Calculated properties

1. aqueous-phase conversion of [Ce(H₂O)₈]³⁺ to [Ce(C₄H₅NO₄)(H₂O)₆]⁺ by uptake of C₄H₅NO₄²⁻ and loss of 2 H₂O, ligand, in any protonation state: L-aspartate: PBE0-D3(BJ)/SMD//B3LYP-D4 with no outer waters (remark: the same calculation in ωB97M-V/SMD missed its lab check; the method's mean absolute error on like measurements is 10.0 log units) log₁₀ K_bind (25 °C) 17.1
2. reaction of TaBr₃F₂ with HF to form TaBr₂F₃ and HBr in the gas phase: transition-state theory with Eckart tunneling on ωB97M-V//ωB97X-D3(BJ) (remark: this method missed its lab check on rates) log10 k at 100 °C (high-pressure limit, k in cm³ molecule⁻¹ s⁻¹) -12.3, log10 k at 200 °C (high-pressure limit, k in cm³ molecule⁻¹ s⁻¹) -12.4, log10 k at 300 °C (high-pressure limit, k in cm³ molecule⁻¹ s⁻¹) -12.5, log10 k at 400 °C (high-pressure limit, k in cm³ molecule⁻¹ s⁻¹) -12.5
3. Janus monolayer of SnS-type SnGeSe₂ with the GeSe half above and the SnSe half below, displacement rotated to the zigzag direction, cell fixed to the polar phase: r2SCAN+rVV10 (remark: not checked against measurements) energy difference ΔE relative to the polar phase 296.44 meV per 4-atom cell
4. Si-N bond scission by aqueous H₃PO₄ in SiF₃-N(SiH₃)₂ (a model cluster for Si3N4), 4 extra explicit H2O, [etchant] = 1 M, associative pathway: ωB97M-V/C-PCM//B3LYP-D4 (remark: this method missed its lab check; the change with temperature is unreliable; ωB97M-V's Si-N barriers are far below those from measured etch rates) log10 of the pseudo-first-order Eyring rate constant per bond in s⁻¹ at 80 °C and 1 mol/L etchant 4.8, log10 of the pseudo-first-order Eyring rate constant per bond in s⁻¹ at 160 °C and 1 mol/L etchant 4.3
5. Q³ α-cristobalite SiO₂(101) surface (4.9 SiOH nm⁻²), band of the O-H stretch of hydrogen-bonded OH bonded to Si (the 2nd highest in wavenumber of 4 such; one mode per cell) at the reacting site before the step Si-O-H* + HfCl4 → Si-O-HfCl3* + HCl (earlier: SiCl4 binds at O-H and loses Cl as HCl, then H2O replaces the grafted group's Cl with OH, releasing HCl (three times)), 1.6 nm² supercell: r2SCAN+rVV10 (remark: not checked against measurements) IR intensity per cell with the field normal to the surface 86 km/mol
6. bare MgO(100) surface, surface Mg atom (bonded to 5 O, and to F of the adsorbate; level with the adsorbate-free surface's top heavy atom; one of 2 alike) beside intact adsorbed BF3, surface coverage 0.71 nm⁻²: PBEsol ΔSCF on r2SCAN+rVV10 geometries (remark: its lab check passed, but had no case like this) E_B(Mg 2p3/2) − E_B(substrate Mg 2p3/2) 0.81 eV
7. reaction of SiHBr₃ with H₂ to form SiH₂Br₂ and HBr in the gas phase: ωB97M-V//ωB97X-D3(BJ) reaction enthalpy ΔH_r (298 K) 73.3 kJ mol⁻¹, reaction Gibbs free energy (T = 100 °C, p = 1 bar) 61.9 kJ mol⁻¹, reaction Gibbs free energy (T = 200 °C, p = 1 bar) 59.0 kJ mol⁻¹, reaction Gibbs free energy (T = 300 °C, p = 1 bar) 56.3 kJ mol⁻¹, reaction Gibbs free energy (T = 400 °C, p = 1 bar) 53.7 kJ mol⁻¹
8. hydroxyl-terminated monoclinic HfO₂(-111) with 2.3 terminal and 2.3 bridged OH per nm², band of the O-H stretch of OH bonded to Hf and Mo (one mode per cell) at the reacting site after the step O-MoF5* + H2O → O-MoF4(OH)* + HF (earlier: MoF6 binds at O-H and loses F as HF), 1.3 nm² supercell: r2SCAN+rVV10 (remark: other bonds also changed, which the equation doesn't show; the product may have lower forms) ⟨d⟩ of the stretching bonds 0.964 angstrom, Cartesian interatomic force constant along the bond 48.3 eV/Å²
9. Ti(CH₃)Cl₃ on the Al-terminated (110) surface of γ-TiAl bearing 8.8 Cl atoms per nm², 1.37 nm² surface supercell: optB88-vdW//rev-vdW-DF2 (remark: the same calculation in rev-vdW-DF2 missed its lab check on clean surfaces; the surface itself rearranges; the layer rearranges into a lower form than its reference; an adsorbed state may be short-lived; the search may have missed a lower arrangement of the layer; may include a further rebuilding of the surface; the layer is metastable) surface binding energy of the adsorbate, E_b (negative if bound) -0.60 eV
10. a-InGaO (In:Ga = 1:5), O atom (neighbours Ga at 1.84 Å (which has 4 O), Ga at 1.85 Å (5 O), In at 2.24 Å (5 O)), sample 3, generated by quenching, no defect introduced, smeared by 1 eV, energy axis anchored to the peak position measured for ZnO: r2SCAN with a full core hole (remark: not checked against measurements; a learned potential made the glass) X-ray absorption cross-section σ at O K-edge peak 1 of 5 0.96 Mb, O K-edge XAS intensity at the top of peak 2 of 5 (as a cross section) 1.02 Mb, O K-edge absorption cross section at the 3rd of 5 peaks 0.75 Mb, oxygen K-edge X-ray absorption cross section at peak 4 of 5 0.57 Mb, oxygen K-edge X-ray absorption cross section at peak 5 of 5 0.43 Mb
11. wurtzite AlN (P63mc), O on N's site next to Si on Al's site, charge +1, spin 1/2, about Cs symmetry, nucleus: N with 1 Si at 1.78 Å and 3 Al at 1.92 to 1.95 Å, 1.78 Å from the atom with the most spin, mean of 2 alike: DD-PBE0 on HSE06 geometries (remark: this charge is never the stable one) a_iso(¹⁴N) 22.7 MHz, nitrogen-14 anisotropic hyperfine parameter (A∥ − a)/2 2.86 MHz, C_Q(¹⁴N) 1.03 MHz, spin-up minus spin-down electron count in the atom's Voronoi cell 0.060 electrons
12. amorphous In-Ga-Zn oxide (In:Ga:Zn = 4:1:1), In atom (bonded to 4 O; to 6 O without the defect; 2.71 Å from the defect) at an O vacancy holding one H (charge -1; as H on metal; the missing O was bonded to 4 In; nearest metals In at 1.6 Å, In at 2.0 Å, In at 2.3 Å, In at 2.7 Å and In at 3.8 Å): HSE06 on r2SCAN geometries (remark: such values missed their lab check, which had only other elements; a learned potential made the glass; it may ionize in a larger cell; metals trap two of the electrons, and in HSE06 such forms are almost never as stable as charge +1) C_Q(¹¹⁵In) -176 MHz
13. Al(Me-amd)(C₂H₅)₂ adsorption on the Al/Co-terminated (110) surface of CoAl, Me-amd: N,N'-dimethylacetamidinate: detailed balance with unit sticking on optB88-vdW//rev-vdW-DF2 (remark: the same calculation in rev-vdW-DF2 missed its lab check on binding energies) log₁₀ of the desorption rate coefficient in s⁻¹ at 200 °C 0.8
14. pristine In₀.₅Ga₀.₅As(110), recoil ejection of As from the surface, kick 25° from the outward normal at a random open azimuth to the As atom, which has 2 As-In and 1 As-Ga bonds to the surface and is outermost, 1.46 nm² cell at 0 K: r2SCAN molecular dynamics (remark: not checked against measurements) critical recoil energy 7.56 eV, threshold recoil energy normalized to the frozen-atom removal energy 1.45
15. amorphous multicomponent oxide with In, Ga and Zn cations in a mole ratio of 3:2:1, O atom (bonded to 3 In and 1 Ga at 2.13 to 2.26 Å), defect-free, melt-quenched sample 3: LAK on r2SCAN geometries (remark: such values missed their lab check; a learned potential made the glass) NQCC C_Q for ¹⁷O 2.38 MHz
16. a Ga vacancy near the interface of Si3N4 on the polar faces of Al0.25Ga0.75N, 5.8 Å into the Al0.25Ga0.75N from interface 1, the metal face, (0001), of Al0.25Ga0.75N against Si3N4, at a site bonded to 4 N: HISS (remark: one site in one model; the same calculation in HSE06 missed its lab check) effective correlation energy U_eff at charge state -1 0.59 eV, effective correlation energy U_eff at charge state -2 0.49 eV
17. bare GaAs(110), C atom (bonded to 3 H and Si; one of 2 alike) of intact adsorbed SiMe2(NMe2)2, coverage 0.74 per nm²: r2SCAN ΔSCF on r2SCAN+rVV10 geometries (remark: not checked against measurements) C 1s BE shift referenced to C attached to 3 H and one Si in BDMADMS vapor 0.00 eV, C 1s core-electron binding-energy shift excluding final-state effects, relative to C coordinated by 3 H and Si in gas-phase SiMe₂(NMe₂)₂ 1.30 eV, final-state contribution to the C 1s binding-energy shift relative to C bonded to 3 H and Si in gas-phase SiMe2(NMe2)2 -1.30 eV
18. gaseous LaH(iPr)2, name: hydridodiisopropyllanthanum: binary-encounter-Bethe (BEB) theory on Hartree-Fock orbitals with an ωB97M-V threshold (remark: not checked against measurements) electron-impact TICS at 8 eV 0.232 Å², electron-impact TICS at 10 eV 1.55 Å², electron-impact TICS at 12 eV 3.03 Å², electron-impact TICS at 15 eV 5.39 Å², electron-impact TICS at 20 eV 10.3 Å², electron-impact TICS at 30 eV 17.1 Å²
19. trisilylamine adsorbed on hydroxylated wurtzite ZnO(0001), with 5.6 bridging OH per nm², coverage 0.92 per nm², reacted: split into Si3NH8 (on O and Zn) and H (on Zn), 2 Si-H bonds opened and 1 Si-H bond formed: RPBE-D3//r2SCAN+rVV10 (remark: not checked against measurements; the slab has an unscreened polarization field; other products may be lower) reactive adsorption energy from the gas (negative if exothermic) -2.53 eV
20. reactant complex of the gas-phase ligand exchange SiH2I2 + Al(N(CH3)2)3 → SiHI2N(CH3)2 + AlH(N(CH3)2)2, multiplicity: singlet: ωB97M-V//ωB97X-D3(BJ) (remark: not checked against measurements) relative enthalpy at 298 K (vs. separated reactants) -46.1 kJ mol⁻¹
21. the gas-phase protolysis Rh(acac)(cod) + (CH3)2NNH2 → Rh(CH3N(CH3)NH)(cod) + Hacac, Hacac: acetylacetone (enol), acac: acetylacetonate, cod: 1,5-cyclooctadiene: ωB97M-V//ωB97X-D3(BJ) Eckart tunnelling factor κ at 100 °C for the highest TS 1, Eckart tunnelling factor κ at 200 °C for the highest TS 1, Eckart tunnelling factor κ at 300 °C for the highest TS 1, Eckart tunnelling factor κ at 400 °C for the highest TS 1
22. vacant oxygen site near the boundary between the Al₂O₃ overlayer and arsenic-terminated In₀.₅Ga₀.₅As(001), located 1.8 Å into the amorphous Al₂O₃ film from interface 1, the upper As-terminated (001) In₀.₅Ga₀.₅As surface, bonded to 4 Al atoms: r²SCAN (remark: one site in one model; one charge is only metastable; the carrier is trapped on other atoms nearby; the same calculation in HSE06 missed its lab check) thermodynamic charge transition level ε(+1/0) referenced to the In₀.₅Ga₀.₅As valence band maximum -0.43 eV
23. aqueous cleavage of the Sn-O bond of Sn(CH3)(OH)2-OSn(OH)2CH3 (a cluster model of a tin-oxo resist) by HO2⁻ (keeping its O-O bond), 3 added explicit waters, c(etchant) = 1 mol/L, via initial addition of the new group to the metal: r2SCAN-D4/SMD//B3LYP-D4 (remark: this method missed its lab check; a lower path may exist; the metal has fewer neighbors than in many solids, so may react far more easily than its film; the metal may hold too few waters; ωB97M-V's barriers on metals are below measured ones; forms with a further bridge, which can be much lower, were left out) activation free energy at 25 °C (largest rise from the reactants or any earlier minimum) 24.2 kJ mol⁻¹, log10 of the pseudo-first-order Eyring rate constant per bond in s⁻¹ at 25 °C and 1 mol/L etchant 8.6
24. ordered Hf₀.₅Zr₀.₅O₂ (Pc, No. 7), Ag substituting for Hf, spin-polarized, total moment 2 μB at charge state +1 and 1 μB at charge state 0, not the lowest-energy structure but a metastable one at charge state 0: DD-r2SCAN (remark: the same atoms are lower as another defect; the host also self-traps holes; such values missed their lab check) vertical photoionisation energy for hole release from charge state +1 2.25 eV
25. zinc-blende GaP (F-43m), Si on Ga's site next to a vacancy of Ga, in its lowest form at each charge: r²SCAN (remark: the spin is unsure; not checked against measurements) V_rel (q = 0) -13.3 Å3, biaxial strain coefficient of the defect formation energy ((001) plane, tensile positive), lowest value over all orientations, charge state 0 50 meV/%, maximum dE_f/dε over defect orientations for biaxial tensile strain in the (001) plane, charge state 0 101 meV/%, strain sensitivity of the defect formation energy under [110] uniaxial tensile stress, signed minimum over orientations (q = 0) -8 meV/%, highest slope of formation energy vs. tensile strain among defect orientations, uniaxial stress along [110], charge 0 66 meV/%
26. a-InZnO (In:Zn = 1:1), O atom (bonded to 3 In and 1 Zn at 1.98 to 2.45 Å), defect-free, melt-quenched sample 5: LAK on r2SCAN geometries (remark: such values missed their lab check; a learned potential made the glass; the sign means little, as η is near 1) NQCC C_Q for ¹⁷O -2.00 MHz
27. gaseous CrCpF⁻, anion of: (cyclopentadienyl)fluorochromium: ωB97M-V//ωB97X-D3(BJ) spin degeneracy of the electronic ground state 6
28. sapphire (Al₂O₃), interstitial Ag atom, spin state with total moment 2 μB for defect charge +3 and 1 μB for defect charge +2: HISS (remark: the same atoms are lower as another defect; such barriers missed their lab check, and real ones can be far lower) hole capture barrier E_b (classical, CCD, initial charge state q = +2) 0.01 eV, activation barrier for capture of a hole at charge +2, Marcus model 0.01 eV
29. hafnon (HfSiO₄), La–H defect pair (La_Hf–Hᵢ), charge -1, spin 1/2, about C1 symmetry, nucleus: Hf with 8 O at 2.10 to 2.40 Å, 4.07 Å from the atom with the most spin: PBEsol on HSE06 geometries (remark: this charge is never the stable one) spin-up minus spin-down electron count in the atom's Voronoi cell 0.013 electrons
30. amorphous In-Ga-Zn oxide (In:Ga:Zn = 3:1:1), In atom (neighbours O at 2.13, 2.16, 2.19, 2.20, 2.22 and 2.53 Å; nearest metal Zn at 3.24 Å; 5.16 Å from the defect) at an O vacancy holding one H (charge 0; as H on metal; the missing O was bonded to 2 In and 1 Zn; nearest metals In at 1.9 Å, Zn at 2.0 Å, In at 2.5 Å, Ga at 3.3 Å and In at 3.5 Å): LAK on r2SCAN geometries (remark: not checked against measurements; a learned potential made the glass; it may ionize in a larger cell; the isotropic part lacks core polarization; this form is never the stable one in HSE06) ¹¹⁵In isotropic hyperfine coupling constant 115 MHz, ¹¹⁵In hyperfine interaction along the principal axis of weakest coupling 112 MHz, ¹¹⁵In hyperfine interaction along the principal axis of second-strongest coupling 113 MHz, largest-magnitude principal value of the ¹¹⁵In hyperfine tensor 120 MHz
31. 6-fold site of α-AlF₃(01-12), top Al atom (originally bonded to 6 F) carrying 1 NMe2 (the surface has 1 F fewer), surface unit cell of 1.92 nm²: r2SCAN+rVV10 QTAIM charge of the Al atom 2.63 e, total Bader charge of the ligands -0.76 e, outward atomic displacement of Al -0.02 angstrom, minimum bond length of the Al atom to the surface 1.85 angstrom, number of bonds anchoring the aluminum atom to the surface that remain 5
32. TiF₄* → TiF₃* + F* on Si-terminated C54-TiSi₂(111) with 10.3 Cl/nm² preadsorbed, 1.36 nm² surface supercell: harmonic transition-state theory on r2SCAN+rVV10//rev-vdW-DF2 (remark: the same calculation in rev-vdW-DF2 missed its lab check on clean surfaces' barriers; the surface itself rearranges; counts from the reactant's rearranged layer; the top may be too high, as its layer is in a higher form than the reactant's; may include a further rebuilding of the surface; a lower path, on which other bonds change too, may exist; only an estimate, as no saddle converged; may be too fast, as any rise to the separated fragments isn't counted) log10 γ (reaction probability per gas-phase collision with the surface, no blocking by the layer, 300 °C) -22.9